bare TiN(100) versus amorphous Si3N4 with 4.3 NH2 and 4.3 NH per nm², initial uptake of bis(cyclopentadienyl)ruthenium after the inhibitor 3-hexyne (100 Pa; a full layer wherever it stays), precursor at 10 Pa
functional: transition-state theory on rev-vdW-DF2//r2SCAN+rVV10 (no better than guessing on published processes)
remark: this method missed its lab check on sticking probabilities; first steps on ideal surfaces, not a film's selectivity; one patch of a glass that a learned potential made; the limits are for a further step that takes 1 s or no time; the slab has a lower form; this approach missed its lab check on selectivity; uptake on TiN(100) is rough
lower limit of log10 of the uptake rate on TiN(100) over that on Si3N4 (150 °C): 11.9
lower limit of log10 of the uptake rate on TiN(100) over that on Si3N4 (250 °C): 9.8
upper limit of log10 of the uptake rate on TiN(100) over that on Si3N4 (150 °C): 16.9
upper limit of log10 of the uptake rate on TiN(100) over that on Si3N4 (250 °C): 13.9